Computed values

At the DFT (r2SCAN) level, Mn5Ru6Sb5 (I-4) (elements: metals) shows a formation energy of the most stable exchange antisite pair of 0.94 eV.